Computed values

Compound & Space group & Method & Remark & ΔH$_{mix}$ relative to PdSi (Pnma) and PdGe (Pnma) [meV per atom] \\
\hline
ordered PdSi$_{0.25}$Ge$_{0.75}$ & Pm & r2SCAN meta-GGA & doubtful: it includes the strain energy of another functional's geometry & 4.070 \\